Computed values

Ti2MnFe (Fm-3m)
functional: r2SCAN
density of states at the Fermi level: 1.01 per eV per atom

Y2PtCu (Pmn2_1)
functional: r2SCAN
density of states at the Fermi level: 0.65 per eV per atom

Ca2RhIrGe2 (Ibam)
functional: r2SCAN
density of states at the Fermi level: 0.47 per eV per atom

MgPt3Zn2 (P4/mmm)
functional: r2SCAN
density of states at the Fermi level: 0.20 per eV per atom

Ba8Au3Si43 (R32)
functional: r2SCAN
density of states at the Fermi level: 0.37 per eV per atom

Ti3Ru4Ga (Pmmm)
functional: r2SCAN
density of states at the Fermi level: 0.32 per eV per atom

Pd11In5 (P2/m)
functional: r2SCAN
density of states at the Fermi level: 0.23 per eV per atom

Y6Sn2BiTe3 (C2/m)
functional: r2SCAN+rVV10
density of states at the Fermi level: 0.20 per eV per atom